According to PBEsol, ordered Sn0.125Si0.875C (space group P3m1, #156) (-1.2% equibiaxial strain in (0001)) has a hole eff. mass (directional harmonic avg.) of 0.609 m_e, an energy difference ΔE with respect to the unstrained lattice of 5.458 meV/atom and an average of the two in-plane principal stresses (tension taken as positive) of -6.789 GPa.

At the MACE-MPA-0+D3(BJ) (machine-learned potential) level, Y4As2O3 (space group P-6m2, #187) shows a single-crystal elastic constant C44 of 7.06 GPa and a Poisson's ratio (Voigt–Reuss–Hill average) of 0.405.

According to PBE+U, CaAg2CrF7 (space group Ima2) has a cell volume per atom of 15.9 A^3/atom.

At the rev-vdW-DF2 level, ordered GeS0.25Se0.25Te0.5 (space group Pm, #6) (remark: doubtful: the gap is so narrow that the bands may be inverted) shows a hole eff. mass (directional harmonic avg.) of 0.205 m_e.

According to PBEsol, TlAuAs2 (space group P4/mmm) has a crystal density of 10.31 g cm⁻³, a mean nearest-neighbour distance of 2.774 Å, a lattice parameter a of 3.572 Å, a cell length c of 6.959 Å and an avg. NN distance at the Au site (8 neighbors) of 2.808 Å.

At the GW (G0W0 from PBE) level, TiSiC2 (space group R3m) shows a computed band gap of 1.74 eV.

According to MACE-MPA-0 (machine-learned potential), Mn2Ni3Zn (space group P4/mmm, #123) (remark: without LO-TO splitting) has a maximum zone-center phonon frequency (no LO-TO splitting) of 251 cm^-1.

At the PBE level, GdFe2Sb2 (space group I4/mmm, #139) shows a density of states within about 0.2 eV of the Fermi energy of 0.769 states/eV per atom, a spin polarisation of the electronic states near the Fermi level of -51.55 % and a largest atomic spin magnetic moment of 6.848 Bohr magnetons.

According to HSE06@PBE, Cs2Pt3S2Se2 (space group Fmm2, #42) (-1% equibiaxial strain in (001)) has a computed band gap of 2.38 eV.

At the PBE level, beta-TaNO (space group P21/c, #14) (ε_[001] = -1.2%, uniaxial) shows an energy difference ΔE with respect to the unstrained lattice of 2.006 meV/atom and a uniaxial stress σ (positive in tension) of -4.883 GPa.

According to LDA, ZrTa3Si4 (space group Pmm2, #25) has a lattice parameter a of 3.384 Å, a lattice parameter b of 7.839 Å, a cell length c of 4.796 Å, a crystal density of 9.741 g cm⁻³ and a mean nearest-neighbour distance of 2.629 Å.

At the PBEsol level, NbAl2 (space group I4/mmm, #139) (cell parameters taken from MoAl2) shows a mean nearest-neighbour distance of 2.678 Å and an avg. NN distance at the Nb site (14 neighbors) of 2.884 Å.

At the r2SCAN level, Nb2SnO6 (space group P-3m1, #164) (under 6 GPa pressure) shows a lattice parameter a of 3.594 Å, a cell length c of 8.869 Å, a crystal density of 6.702 g cm⁻³, a mean nearest-neighbour distance of 2.050 Å, a shortest Sn–neighbor distance in the first coordination shell of 2.357 Å and a longest Sn bond length in the first coordination shell of 2.357 Å.

According to LDA, La3Ni4Si4 (space group Immm, #71) (+1% equibiaxial strain in (001)) has a density of states within about 0.4 eV of the Fermi energy of 0.796 states/eV per atom.

According to PET-OMAD-S+D3(BJ) (machine-learned potential), ordered Sn0.5Si0.5O2 (space group P21/c, #14) (under 2.5 GPa pressure) has a cell volume per atom of 9.6 A^3/atom.

At the PBE level, Co2PF (space group R-3m, #166) (under 4 GPa pressure) shows a density of states within about 0.2 eV of the Fermi energy of 0.693 states/eV per atom and an average Fermi velocity of 2.694 10⁵ m/s.